DFT results

Crystal & Symmetry & System & Functional & Remark & Result \\
\hline
BiO2 & C2/c & (100) surface & r2SCAN & - & surface energy 0.67 J/m² \\
ScTiO & P4/nmm & (001) surface & r2SCAN & - & r²SCAN adsorption energy of H -0.233 eV \\
Sc$_{2}$Si & I4/mcm & - & r2SCAN & - & net magnetic moment μ 0.60 μB per atom \\
Ba2Ca2As2O & I4/mmm & - & r²SCAN+rVV10 & - & mass per unit volume 4.65 g/cc; ΔE vs. competing phases -70 meV/atom; cohesive energy (E$_{coh}$) 4.55 eV per atom \\
(130) GaNb$_{3}$N surface & Cmcm & - & r2SCAN & - & surface energy 1.76 J/m² \\
fluorite-type Ga$_{2}$Au & - & - & r2SCAN & - & modulus of rigidity 19 GPa; Young's modulus E 54 GPa \\
SnZn$_{2}$SiN$_{4}$ & Pc & carriers: holes & HSE06 with spin-orbit coupling where it matters, averaged at 300 K, over all directions & - & HSE06 mean hole effective mass m$_{h}$* 1.02 m_0 \\
Al2SbP & I-42d & - & HSE06 & - & calculated min. direct gap 1.80 eV \\
Ti$_{2}$ZrN$_{4}$ & Cmcm & neutral missing zirconium atom ($\mathrm{v_{Zr}}$), zirconium chemical potential at its upper limit & r2SCAN & - & defect formation energy 7.08 eV \\
Zn6VO4(PO4)3 & P1 & Mo on V's site & the study of a defect (r²SCAN, along one configuration coordinate) & - & FWHM of the defect emission band at 300 K 0.77 eV; defect Huang-Rhys factor S 16.3 \\
Pb2ScSbO6 & Imm2 & (010) surface & HSE06, as a correction to r²SCAN & about 0.3 eV more on a face of like energy; the crystal distorts in a learned potential & electron affinity (EA) from the HSE06 hybrid functional 2.02 eV; IP (HSE06, most stable facet) 6.01 eV \\
Ho2PSe & Pmmn & - & r2SCAN & - & atomic volume 22.9 A^3/atom \\
Cu2InBSe4 & I-4 & - & DD-r²SCANH with spin-orbit coupling & - & E$_{g}$^dir − E$_{g}$ (DD-r2SCANH) 0.00 eV \\
Co$_{23}$Hf$_{6}$ & Fm-3m & - & r²SCAN+rVV10 & - & atomic volume 12.7 A^3/atom \\
Pd$_{4}$Hf$_{3}$As$_{4}$ & Pm & - & RPBE & −0.15 eV on another face & energy of hydrogen adsorption with the revised Perdew–Burke–Ernzerhof (RPBE) functional -0.599 eV \\
Nb$_{2}$MgO$_{6}$ & Pbcn & ion: Cu, by: interstitial, directions: 1 & HSE06 (on a learned potential's structures, which DFT didn't relax again where its forces were small, with any size correction from that potential's own relaxations, and in HSE06's lattice) & - & HSE06 migration barrier of interstitial Cu along the lowest-energy path 0.259 eV \\
CuGeON & Pmc2$_{1}$ & - & r²SCAN+rVV10 & - & mass per unit volume 5.33 g/cc; ΔE vs. competing phases 125 meV/atom; cohesive energy (E$_{coh}$) 4.62 eV per atom \\
LiAg7Cd16Al8S32 & I-42m & - & r²SCANh & - & net magnetic moment μ 0.00 μB per atom \\
Rb$_{5}$As$_{2}$Br$_{2}$ & C2/m & - & r²SCAN+rVV10 & - & weighted surface energy of the Wulff shape 0.23 J/m²; relative area of the most exposed facet family in the Wulff construction 31 %; flatness of the equilibrium crystal habit 1.16; crystal elongation from the Wulff construction 1.17; E$_{form}$ (5 nm NP) -1.048 eV per atom \\
(010) BaP$_{10}$ surface & Cmc2$_{1}$ & - & r2SCAN & - & ionization energy 4.13 eV \\
Pr$_{2}$PbSe$_{4}$ & I-42d & - & HSE06 & 4f levels left out & calculated min. direct gap 2.41 eV; calculated E$_{g}$^SOC 2.05 eV \\
beta-Ge3N4 & P63/m & - & r2SCAN & - & STH level depth 0.90 eV; self-trapping energy of the hole polaron 0.286 eV \\
VMn$_{31}$N$_{32}$ & I4/mmm & - & r2SCAN & - & mass per unit volume 6.23 g/cc; cohesive energy (E$_{coh}$) 4.63 eV per atom; density of states at the Fermi energy 0.313 per eV per atom \\
In$_{4}$Sb$_{3}$P & I-42m & - & r²SCAN+rVV10 & - & atomic volume 32.1 A^3/atom \\